At the optB88-vdW//rev-vdW-DF2 level, the reaction BH2OC(CH3)(CHC(CH3)(O))* → BHOC(CH3)(CHC(CH3)(O))* + H* on Ru(0001) (remark: the same calculation in rev-vdW-DF2 missed its lab check) shows an energy barrier for the surface reaction from the adsorbed initial state of 0.10 eV and a saddle-point energy with respect to the gaseous reactant of -2.41 eV.
At the rev-vdW-DF2 level, cyclo[CH<sub>2</sub>CH<sub>2</sub>CH<sub>2</sub>CH<sub>2</sub>CHCH]_ads → cyclo[CH<sub>2</sub>CH<sub>2</sub>CH<sub>2</sub>CHCHCH]_ads + H_ads at the molybdenum (111) surface (remark: this method missed its lab check) shows an energy barrier for the surface reaction from the adsorbed initial state of 0.28 eV and a saddle-point energy with respect to the gaseous reactant of -1.32 eV.